Computed values

Task: estimate the DFT-PBEsol result for Ti<sub>5</sub>CN<sub>4</sub> (R-3m, No. 166) ((11-20) biaxial strain, ε = -2%).
Answer: mean atomic volume 9.2 Å3/atom